Computed values

- LaNiSb (11-20) surface in #194, slab thickness = 6.5 Å: r²SCAN surface energy 1.2 J/m²